clean Ru(0001) surface, reaction HfCp2Me2 → C12H15Hf* + H* (by C-H scission; HfCp2Me2 = bis(cyclopentadienyl)dimethylhafnium) at a full inhibitor layer of 3-hexyne (bound by hexyne → C6H9* + ½ H2; 3.2 per nm²), less one molecule per cell,, in-plane cell area 1.57 nm² | r²SCAN+rVV10 | reacting C-H distance at the transition state: 1.59 angstrom | reacting H-Ru distance at the transition state: 1.69 angstrom | reacting C-Ru distance at the transition state: 2.15 angstrom
clean W(110) surface, reaction Hf(NMe2)4 → C8H23HfN4* + H* (by C-H scission; Hf(NMe2)4 = tetrakis(dimethylamido)hafnium) at a full inhibitor layer of dichlorodimethylsilane (bound by SiMe2Cl2 → SiC2H6* + 2 Cl*; 2.0 per nm²), less one molecule per cell,, in-plane cell area 1.48 nm² | r²SCAN+rVV10 | reacting C-H distance at the transition state: 1.63 angstrom | reacting H-W distance at the transition state: 1.90 angstrom | reacting C-W distance at the transition state: 3.08 angstrom